Computed values

## OH-terminated α-cristobalite SiO₂(101) with 4.9 single Si-OH groups per nm², band of the symmetric C-H stretch of CH3 bonded to C (one mode per cell) at the reacting site after the step O-H* + SiMe3(OEt) → O-SiMe2(OEt)* + CH4, A_cell = 1.6 nm²
rev-vdW-DF2 results
remark: not checked against measurements; the product may have lower forms
out-of-plane IR intensity per cell: 0.3 km/mol